Pd7Sb (Fm-3m) / SOGGA / formation energy -0.3 eV per atom